Simulation summary

| formula | space group | system | theory | remark | result |
|---|---|---|---|---|---|
| monoclinic ZnGaInO4 | P2/m | Ga–vacancy complex (Ga_Zn–V_O), with its cations ordered, on the O site with 3 In + 1 Zn neighbours at a mean 2.12 Å, net spin 0 μB at charge +3 and 1 μB at charge +2 | HISS | one charge is never the lowest (negative U); the pair isn't bound at some charges; from an extrapolated curve; such values missed their lab check | relaxation energy (charge +2, from the geometry of charge +3) 0.89 eV; Huang Rhys factor (charge +2, from the geometry of charge +3) 33 |
| monoclinic HfO2 | - | substitutional Cu on the Hf site (Cu_Hf), net spin 2 μB at charge -1 and 1 μB at charge -2, in a metastable form at charge -2 | DFT (r2SCAN) | the spin is unsure; such values missed their lab check | relaxation energy (charge -1, from the geometry of charge -2) 0.80 eV; Huang Rhys factor (charge -1, from the geometry of charge -2) 18; effective phonon energy (charge -1, along the -1/-2 configuration coordinate) 36 meV; relaxation energy (charge -2, from the geometry of charge -1) 0.86 eV; Huang Rhys factor (charge -2, from the geometry of charge -1) 20; effective phonon energy (charge -2, along the -1/-2 configuration coordinate) 35 meV |
| β-Si3N4 | P63/m | substitutional Hf on the Si site (Hf_Si), net spin 0 μB at charge 0 and 1 μB at charge -1 | hybrid DFT (HSE06) | such values missed their lab check | relaxation energy (charge 0, from the geometry of charge -1) 1.09 eV; Huang Rhys factor (charge 0, from the geometry of charge -1) 26; effective phonon energy (charge 0, along the 0/-1 configuration coordinate) 36 meV; relaxation energy (charge -1, from the geometry of charge 0) 0.84 eV; Huang Rhys factor (charge -1, from the geometry of charge 0) 21; effective phonon energy (charge -1, along the 0/-1 configuration coordinate) 33 meV |
| hexagonal GaN | - | substitutional Pt on the Ga site (Pt_Ga), net spin 3 μB at charge 0 and 2 μB at charge -1 | DFT (r2SCAN) | such values missed their lab check | relaxation energy (charge 0, from the geometry of charge -1) 0.65 eV; Huang Rhys factor (charge 0, from the geometry of charge -1) 37; effective phonon energy (charge 0, along the 0/-1 configuration coordinate) 14 meV; relaxation energy (charge -1, from the geometry of charge 0) 0.53 eV; Huang Rhys factor (charge -1, from the geometry of charge 0) 26; effective phonon energy (charge -1, along the 0/-1 configuration coordinate) 16 meV |
| α-quartz SiO2 | P3221 | substitutional Cu on the Si site (Cu_Si), net spin 2 μB at charge -1 and 1 μB at charge -2 | hybrid DFT (HSE06) | such values missed their lab check | relaxation energy (charge -1, from the geometry of charge -2) 1.04 eV; Huang Rhys factor (charge -1, from the geometry of charge -2) 24; effective phonon energy (charge -1, along the -1/-2 configuration coordinate) 32 meV; relaxation energy (charge -2, from the geometry of charge -1) 1.06 eV; Huang Rhys factor (charge -2, from the geometry of charge -1) 26; effective phonon energy (charge -2, along the -1/-2 configuration coordinate) 32 meV |
| 4H-SiC | P63mc | interstitial Co, net spin 2 μB at charge +1 and 1 μB at charge 0, in a metastable form at charge 0 | DFT (r2SCAN) | one charge is never the lowest (negative U); from an extrapolated curve; such values missed their lab check | relaxation energy (charge 0, from the geometry of charge +1) 1.01 eV |
| diamond cubic Si | Fd-3m | interstitial Fe next to interstitial H, net spin 2 μB at charge +1 and 3 μB at charge 0, in a metastable form at charge 0 | DFT (r2SCAN) | such values missed their lab check | relaxation energy (charge +1, from the geometry of charge 0) 0.57 eV |
| m-ZrO2 | - | substitutional Os on the Zr site (Os_Zr), net spin 2 μB at charge +2 and 3 μB at charge +1 | DD-r2SCAN | a lower electronic state was found; such values missed their lab check | relaxation energy (charge +2, from the geometry of charge +1) 1.22 eV; Huang Rhys factor (charge +2, from the geometry of charge +1) 32; effective phonon energy (charge +2, along the +2/+1 configuration coordinate) 34 meV; relaxation energy (charge +1, from the geometry of charge +2) 1.82 eV; Huang Rhys factor (charge +1, from the geometry of charge +2) 69; effective phonon energy (charge +1, along the +2/+1 configuration coordinate) 24 meV |